Computed values

r2SCAN predicts that the Ga(Si)–Ge(Si) pair in α-quartz silicon dioxide [P3₂21] (net charge -1 e) has a Bader charge of O (one atom 0.8 Å from the defect's centre) of -1.27 e, a Bader charge of O (one atom 2.3 Å from the defect's centre) of -1.47 e, a Bader charge of O (one atom 2.4 Å from the defect's centre) of -1.50 e, a Bader charge of O (one atom 2.7 Å from the defect's centre) of -1.50 e, a Bader charge of O (one atom 2.8 Å from the defect's centre) of -1.47 e and a Bader charge of O (mean over 2 atoms 3.0 Å from the defect's centre) of -1.49 e. r2SCAN on r2SCAN+rVV10 geometries predicts that a surface O atom (bonded to 4 Al; 3.5 Å below the surface's top heavy atom; O-Al 1.85 to 1.97 Å; one of 5 alike) of hydroxyl-covered α-Al₂O₃(11̄02) bearing 4.1 bridging and 4.1 terminal OH per nm² has a Bader charge of O (ground state) of -1.68 e and a Bader charge of O (with the core hole, counting its charge) of -0.96 e.